{"compound": "Pd2Si", "space_group": "P-62m", "system": "Be on Si's site, the lowest of the inequivalent sites", "method": "PBEsol on r²SCAN geometries", "remark": "not checked against measurements", "solution energy of Be relative to bulk Be and bulk Si [eV]": 0.95}